Calculated properties

1. ZnCdIn4O8 (F-43m): PBE+D3(BJ) (remark: doubtful: it includes the strain energy of another functional's geometry) formation energy referenced to the Fd-3m phases of CdIn2O4 and ZnIn2O4 10.11 meV/atom